Simulation summary

HNEt2 adsorbed on bare W(110), coverage 0.88 per nm², intact by r²SCAN+rVV10 → shortest bond from adsorbate N to surface W 2.32 Å, largest Δr(C–N) upon adsorption 0.039 Å, largest Δr(C–H) upon adsorption -0.014 Å